First-principles data

## tetragonal pentamolybdenum trisilicide (I4/mcm), (110) face, terminated by 2 Mo over Si
r2SCAN meta-GGA results
work function φ: 4.50 eV

## In$_2$Pd$_4$SrY (P$\bar{6}$m2), (10$\bar{1}$1) face, terminated by Sr over Pd
r2SCAN meta-GGA results
work function φ: 2.80 eV

## AlGeP (P3m1), (10$\bar{1}$1) face, terminated by Ge over Al
r2SCAN meta-GGA results
work function φ: 4.55 eV

## Ru$_7$Ta (P$\bar{6}$m2), (0001) face, terminated by TaRu$_3$ over 4 Ru
r2SCAN meta-GGA results
work function φ: 4.75 eV

## CuLa$_2$RhZn$_4$ (Amm2), (100) face, terminated by half a layer of Zn over Zn and LaRh
r2SCAN meta-GGA results
work function φ: 3.88 eV

## Co$_2$HoIn (Pmma), (100) face, terminated by HoCoIn over Co
r2SCAN meta-GGA results
work function φ: 3.76 eV

## RhSb (Pnma), (101) face, terminated by Sb over Rh$_2$Sb
r2SCAN meta-GGA results
work function φ: 4.84 eV

## CaSn3 (Pm-3m), (111) surface, ending in CaSn3 over CaSn3
r2SCAN meta-GGA results
work function φ: 3.60 eV

## CaLaN$_2$Rh$_2$ (P$\bar{4}$m2), (100) face, terminated by half a layer of CaLaN over Rh$_2$N
r2SCAN meta-GGA results
work function φ: 2.16 eV

## La$_6$S$_3$Se$_2$Si (C2/m), (100) face, terminated by La$_2$SeS over La$_2$SiS
r2SCAN+rVV10 results
work function φ: 2.38 eV

## ScPtSi (Pnma), (001) surface, ending in Sc over PtSi
r2SCAN meta-GGA results
work function φ: 3.40 eV

## ScNiCuSi2 (I-4m2), (103) surface, ending in Ni over Si
r2SCAN meta-GGA results
work function φ: 4.55 eV